Simulation summary

B2GP-PLYP-D3(BJ)//ωB97X-D3(BJ) gives the appearance of F⁺ from gaseous SiF3(NH2) under electron impact (co-products: SiF2(NH2) + 2 e⁻) (remark: not checked against measurements) a thermodynamic threshold (T = 0 K) of 24.33 eV.
r2SCAN-D4//ωB97X-D3(BJ) predicts that the gas-phase dissociative electron attachment e⁻ + Ir(NH2)3 → Ir(NH2)2 + NH2⁻ (remark: not checked against measurements; includes a large, rough spin-orbit shift) has a thermodynamic threshold (T = 0 K) of 2.88 eV.
ωB97M-V//ωB97X-D3(BJ) gives the gas-phase dissociative electron attachment e⁻ + AlH(OtBu) → AlH + OtBu⁻ (remark: not checked against measurements) a thermodynamic threshold (T = 0 K) of 1.55 eV.
B2GP-PLYP-D3(BJ)//ωB97X-D3(BJ) gives the appearance of Br⁺ from gaseous HfBr2 under electron impact (co-products: HfBr + 2 e⁻) (remark: not checked against measurements; includes a large, rough spin-orbit shift; spin-contaminated) a thermodynamic threshold (T = 0 K) of 16.31 eV.
PBE0-D3(BJ)//ωB97X-D3(BJ) predicts that the reaction RuH2(CO)2(g) + e⁻ → RuH(CO)2(g) + H⁻(g) (remark: not checked against measurements) has a thermodynamic threshold (T = 0 K) of 2.23 eV.
PBE0-D3(BJ)//ωB97X-D3(BJ) predicts that the gas-phase dissociative ionization e⁻ + SiMe(NC4H8) → Si(NC4H8) + CH3⁺ + 2 e⁻ (ligand: pyrrolidino) (remark: not checked against measurements) has a thermodynamic threshold (T = 0 K) of 12.99 eV.
PBE0-D3(BJ)//ωB97X-D3(BJ) predicts that the gas-phase dissociative electron attachment e⁻ + ZnCpCl → ZnCl⁻ + Cp (remark: not checked against measurements) has a thermodynamic threshold (T = 0 K) of 0.75 eV.
B2GP-PLYP-D3(BJ)//ωB97X-D3(BJ) gives the gas-phase DEA pathway of NbO(OH)3 with NbO(OH)2⁻ as the ionic fragment and OH as the neutral fragment (remark: not checked against measurements) a thermodynamic threshold (T = 0 K) of 4.19 eV.
B2GP-PLYP-D3(BJ)//ωB97X-D3(BJ) gives the gas-phase dissociative ionization e⁻ + GeH2Ph → GeH2⁺ (as loosely held pieces) + Ph + 2 e⁻ (remark: not checked against measurements) a thermodynamic threshold (T = 0 K) of 11.49 eV.
PBE0-D3(BJ)//ωB97X-D3(BJ) predicts that the gas-phase dissociative ionization e⁻ + OtBu → Me2CO⁺ + CH3 + 2 e⁻ (parent molecule: tert-butoxyl radical) (remark: not checked against measurements) has a thermodynamic threshold (T = 0 K) of 9.60 eV.
ωB97M-V//ωB97X-D3(BJ) gives the gas-phase ion-pair formation e⁻ + GeCl2(OH2) → GeCl(OH2)⁺ + Cl⁻ + e⁻ (remark: not checked against measurements) a thermodynamic threshold (T = 0 K) of 6.98 eV.
ωB97M-V//ωB97X-D3(BJ) predicts that the appearance of F⁺ from gaseous CH2F2 under electron impact (co-products: CH2F + 2 e⁻) has a thermodynamic threshold (T = 0 K) of 22.53 eV.
r2SCAN-D4//ωB97X-D3(BJ) predicts that electron-impact polar dissociation of ReS gas to S⁻ + Re⁺ (remark: not checked against measurements; a ground state's spin is unsure) has a thermodynamic threshold (T = 0 K) of 9.75 eV.
r2SCAN-D4//ωB97X-D3(BJ) gives the polar dissociation of an isolated SiH2(SH) molecule to SiH(SH)⁺ and H⁻ by electron impact (remark: not checked against measurements) a thermodynamic threshold (T = 0 K) of 10.40 eV.
CCSD(T)//ωB97X-D3(BJ) predicts that the gas-phase dissociative electron attachment e⁻ + AsH2(SiMe3) → AsH2⁻ + SiMe3 (remark: not checked against measurements) has a thermodynamic threshold (T = 0 K) of 1.70 eV.
PBE0-D3(BJ)//ωB97X-D3(BJ) predicts that the gas-phase dissociative ionization e⁻ + FeCp(SiH3)(CO) → Fe(SiH3)(CO) + Cp⁺ + 2 e⁻ (remark: not checked against measurements) has a thermodynamic threshold (T = 0 K) of 11.29 eV.